Calculated properties

Within r2SCAN+rVV10, the reaction Mo(CO)6 → MoC6O6(NH2)* (in which the surface's Si-N bond parts, with what it took from the surface in brackets) at a full inhibitor layer of pivalic acid (bound by tBuCOOH + NH2* → C5H9O2* + NH3; 3.4 per nm²), less one molecule per cell, on a-Si3N4 with 4.3 NH2/nm² and 4.3 NH/nm² (1.16 nm² cell) (remark: one patch of a glass that a learned potential made; the slab has a lower form) is found to have an O–Si distance of the forming or breaking bond in the activated complex of 1.86 Å, a C–N distance of the forming or breaking bond in the activated complex of 1.45 Å and a Si–N distance of the forming or breaking bond in the activated complex of 2.38 Å.